α-cristobalite SiO₂(101) with a single-silanol surface concentration of 4.9 × 10¹⁴ cm⁻², reaction Y-O-H* + ZrCl4 → Y-O-ZrCl3* + HCl (next cycle's ligand exchange; following O-H* + YCp3 → O-Y(C5H5)2* + CpH and then O-Y(C5H5)2* + H2O → O-Y(C5H5)(OH)* + CpH and then O-Y(C5H5)(OH)* + H2O → O-Y(OH)2* + CpH; the grafted Y is bonded to three O and one OH of the surface), cell area 1.63 nm² by r2SCAN+rVV10 (remark: this method missed its lab check on barriers; a surface group had already gained or lost an atom, unlike in the equation; the starting fragment isn't quite the equation's) => Ea (from the adsorbed state) 1.22 eV, E(TS) − E(separated reactants) -1.33 eV, ΔE‡_rev (adsorbed products → TS) 0.03 eV, overall ΔE‡ including the desorption step (greatest rise from any state to any that follows it) 1.83 eV